{"formula": "BaIrGe2", "sg": "R-3m", "xc": "OFR2", "mean atomic volume [Å^3/atom]": 22.5}